A sheet of ordered AlSe0.5S0.5 (+1% biaxial strain in its plane) was studied in PET-OMat-S (machine-learned potential), where its lowest optical phonon at the zone centre (negative if imaginary) equals 44.24 cm⁻¹.

Within PBE, a sheet of SnSSe is found to have an ionization potential of 6.07 eV.

tetragonal Au4Cr [I4/m] (spins ferromagnetic) was studied in PBE, where its volume equals 17.4 Å³/atom.

trigonal Sc2Y2La2O9 [P3m1] was studied in PBE (remark: doubtful: the cell is unstable against strain in DFT), where its elastic constant C11 equals 187.2 GPa, its elastic constant C12 equals 155.7 GPa, its elastic constant C13 equals 91.62 GPa, its elastic constant C33 equals 153.1 GPa and its elastic constant C44 equals 60.57 GPa.

hexagonal Co12Hf2P7 [P-6] (spins alternating (0001) planes) was studied in LDA (remark: doubtful: it includes the strain energy of another functional's geometry), where its energy relative to the ferromagnetic start equals -0.03 meV per Co atom.

Within PBEsol, Pb5S4Se [I4/mmm] (at 6 GPa) is found to have a volume of 24.0 Å³/atom.

Within PBE, monoclinic ordered Sn0.5Ge0.125Si0.375 [Pm] (-1% uniaxial strain along [010]) is found to have a longest distance from Si to its first shell of neighbours of 2.739 Å and a mean transverse strain of 0.261 %.

trigonal HfRbCsF6 [P3m1] (+3% uniaxial strain along [11-20], other dimensions held) was studied in PBE, where its mean distance to the nearest neighbour equals 2.255 Å, its shortest distance from F to its first shell of neighbours equals 2.017 Å and its longest distance from F to its first shell of neighbours equals 2.025 Å.

Within PBEsol, tetragonal Cu2ZrHfSi4 [P4mm] (+1% biaxial strain in the (001) plane) is found to have a density of states within about 0.2 eV of the Fermi level of 0.403 states/eV per atom.

CuAsCl4 [C2/m] was studied in LDA, where its calculated band gap equals 0.31 eV.

monoclinic MoVTaO8 [Cm] was studied in r2SCAN, where its shortest distance from Mo to its first shell of neighbours equals 1.714 Å and its longest distance from Mo to its first shell of neighbours equals 2.230 Å.

tetragonal CoNiSr2O6 [P4/mmm] (-3.6% biaxial strain in the (100) plane) was studied in PBE, where its volume equals 10.9 Å³/atom.